Computed values

Rh5Al2Si (Pbam, #55) was studied in r²SCAN, where its unscreened Drude plasma energy equals 2.73 eV, its unscreened plasma energy (minimum over polarisation directions) equals 2.24 eV, its lowest plasmon energy ħω_pl equals 20.58 eV, its opaque-surface solar absorptance α_sol equals 39 %, its light transmittance τ_v of a 10 nm layer equals 16 % and its spectral width of the indefinite-permittivity range equals 0.00 eV.